Simulation summary

Crystal  Method  Remark  Result
Ag single adatom on one-layer WSe2, 3% biaxial stretch  transition-state theory on PBEsol with r2SCAN+rVV10's prefactor  the same calculation in r2SCAN+rVV10 missed its lab check on barriers; only a scale, as the barrier is under 3 kT  rate per path of hopping in the easiest direction (100 °C) 7e+10 s⁻¹; rate per path of hopping in the easiest direction (250 °C) 1.4e+11 s⁻¹; rate per path of hopping in the easiest direction (400 °C) 2.1e+11 s⁻¹
Ag adatom on bare RuO2(110)  transition-state theory on r2SCAN+rVV10 with rev-vdW-DF2's prefactor  this method missed its lab check on barriers; the slab's magnetism may be an artefact; only a scale, as the barrier is under 3 kT  rate per path of hopping in the easiest direction (100 °C) 2e+11 s⁻¹; rate per path of hopping in the easiest direction (250 °C) 4.2e+11 s⁻¹; rate per path of hopping in the easiest direction (400 °C) 6.3e+11 s⁻¹
Na adatom on bare TaC(100)  transition-state theory on RPBE with r2SCAN+rVV10's prefactor  the same calculation in r2SCAN+rVV10 missed its lab check on barriers; the program warned about an electronic state; only a scale, as the barrier is under 3 kT  rate per path of hopping in the easiest direction (100 °C) 9.4e+10 s⁻¹; rate per path of hopping in the easiest direction (250 °C) 2e+11 s⁻¹; rate per path of hopping in the easiest direction (400 °C) 3e+11 s⁻¹
a single H adatom on Ru(10-10)  transition-state theory on PBEsol  the same calculation in r2SCAN+rVV10 missed its lab check on barriers  rate per path of hopping in the easiest direction (25 °C) 8.5e+10 s⁻¹; rate per path of hopping in the easiest direction (100 °C) 2.3e+11 s⁻¹
W monomer on Ta(110) with a quarter of the first-layer atoms replaced by Ga  transition-state theory on PBEsol with r2SCAN+rVV10's prefactor  not checked against measurements; the added element's arrangement is assumed  rate per path of hopping in the easiest direction (25 °C) 4.1e-14 s⁻¹; rate per path of hopping in the easiest direction (100 °C) 6.6e-09 s⁻¹; rate per path of hopping in the easiest direction (250 °C) 0.0057 s⁻¹; rate per path of hopping in the easiest direction (400 °C) 11 s⁻¹
adsorbed Ni monomer on W(110) stretched biaxially by 3%  transition-state theory on RPBE with r2SCAN+rVV10's prefactor  not checked against measurements  rate per path of hopping in the easiest direction (25 °C) 52000 s⁻¹; rate per path of hopping in the easiest direction (100 °C) 1.5e+06 s⁻¹; rate per path of hopping in the easiest direction (250 °C) 6.5e+07 s⁻¹; rate per path of hopping in the easiest direction (400 °C) 5.3e+08 s⁻¹
Ga adatom on Pd(100)  transition-state theory on PBEsol  the same calculation in r2SCAN+rVV10 missed its lab check on barriers  rate per path of hopping in the easiest direction (25 °C) 0.00028 s⁻¹; rate per path of hopping in the easiest direction (100 °C) 0.53 s⁻¹; rate per path of hopping in the easiest direction (250 °C) 2900 s⁻¹; rate per path of hopping in the easiest direction (400 °C) 340000 s⁻¹
Pd adatom on Mo(211)  transition-state theory on RPBE with r2SCAN+rVV10's prefactor  the same calculation in r2SCAN+rVV10 missed its lab check on barriers  rate per path of hopping in the easiest direction (25 °C) 1.4e+08 s⁻¹; rate per path of hopping in the easiest direction (100 °C) 9.2e+08 s⁻¹; rate per path of hopping in the easiest direction (250 °C) 7.7e+09 s⁻¹; rate per path of hopping in the easiest direction (400 °C) 2.5e+10 s⁻¹
adsorbed Ir monomer on Pt(111) stretched biaxially by 3%  transition-state theory on PBEsol  not checked against measurements; functionals disagree on its spin  rate per path of hopping in the easiest direction (25 °C) 19 s⁻¹; rate per path of hopping in the easiest direction (100 °C) 3600 s⁻¹; rate per path of hopping in the easiest direction (250 °C) 1.4e+06 s⁻¹; rate per path of hopping in the easiest direction (400 °C) 3.7e+07 s⁻¹
a single Zr adatom on Al(100)  transition-state theory on PBEsol with r2SCAN+rVV10's prefactor  the same calculation in r2SCAN+rVV10 missed its lab check on barriers  rate per path of hopping in the easiest direction (25 °C) 50 s⁻¹; rate per path of hopping in the easiest direction (100 °C) 7500 s⁻¹; rate per path of hopping in the easiest direction (250 °C) 2.3e+06 s⁻¹; rate per path of hopping in the easiest direction (400 °C) 5.4e+07 s⁻¹
a single Zn adatom on bare monoclinic HfO2(-111)  transition-state theory on r2SCAN+rVV10  this method missed its lab check on barriers; a lower route may have been missed  rate per path of hopping in the easiest direction (25 °C) 1.2e+08 s⁻¹; rate per path of hopping in the easiest direction (100 °C) 1.5e+09 s⁻¹; rate per path of hopping in the easiest direction (250 °C) 2.4e+10 s⁻¹; rate per path of hopping in the easiest direction (400 °C) 1.2e+11 s⁻¹
a single Mn adatom on bare CoSi2(111), ending in a Si-Co-Si trilayer  transition-state theory on r2SCAN+rVV10  this method missed its lab check on barriers  rate per path of hopping in the easiest direction (25 °C) 3.8e-08 s⁻¹; rate per path of hopping in the easiest direction (100 °C) 0.00046 s⁻¹; rate per path of hopping in the easiest direction (250 °C) 21 s⁻¹; rate per path of hopping in the easiest direction (400 °C) 7900 s⁻¹